Simulation summary

reduced-density amorphous InGaZnO₄ (ρ = 5.53 g cm⁻³), O atom (neighbours In at 2.06 Å (which has 6 O), In at 2.12 Å (5 O), In at 2.13 Å (6 O); 3.21 Å from the defect) at an O vacancy (charge +1; the missing O was bonded to 3 In and 1 Ga; nearest metals In at 1.7 Å, Ga at 2.0 Å, In at 2.5 Å, In at 2.5 Å and Zn at 3.3 Å) | r²SCAN (remark: not checked against measurements; a learned potential made the glass; this form is never the stable one in HSE06) | A_iso(¹⁷O): -37.7 MHz | smallest-magnitude principal value of the ¹⁷O hyperfine tensor: -28.2 MHz | intermediate-magnitude principal value of the ¹⁷O hyperfine tensor: -28.5 MHz | oxygen-17 principal hyperfine parameter A of largest magnitude: -56.4 MHz